{"compound": "WMoAgAl9", "space_group": "P312", "method": "PBEsol+DMFT", "largest lasting moment of a d shell in the paramagnet [μB]": 0.408, "largest instantaneous moment of a d shell [μB]": 1.799, "mass enhancement of the quasiparticles": 1.144}
{"compound": "V1 Zn7", "space_group": "Fm-3m, no. 225", "method": "PBEsol+DMFT", "largest lasting moment of a d shell in the paramagnet [μB]": 1.398, "largest instantaneous moment of a d shell [μB]": 2.442, "mass enhancement of the quasiparticles": 2.205}